Q: What does BEEF-vdW give for the (1 0 0) surface of Nb4 Ti4 Zn1 (space group #139) (9.4-Å-thick slab)?
A: The work function is 3.7 eV.